1. Ti2Al5 (#12): LDA (remark: doubtful: it includes the strain energy of another functional's geometry) formation energy per atom -0.2 eV per atom
2. Li3PTe4 (#31): r²SCAN bulk elastic modulus 21 GPa
3. Ag8Ge (I4/mmm), (100) surface, 17.2 Å film: r2SCAN+SOC (remark: doubtful: it includes the strain energy of another functional's geometry) surface formation energy 1.0 J/m²
4. SrIrIn2, (001) film, about 8 Å thick, with Cd for the outermost In: r²SCAN electron work function 3.6 eV
5. SrPdZnGa2 (I-4m2): r2SCAN+D3(BJ) atomic volume 20 A^3/atom
6. alpha-CTa2, v_Ta^{0} defect, 27-atom cell, Ta-rich: PET-OMAD-S (machine-learned potential) E_f 4.7 eV
7. Mg5STe3Se (#8): r²SCAN m_e* 0.24 m_0
8. CaIr4Si2 (P42/mnm), (001) surface, 3.8 Å film: HSE06 (remark: doubtful: it includes the strain energy of another functional's geometry) surface formation energy 2.2 J/m²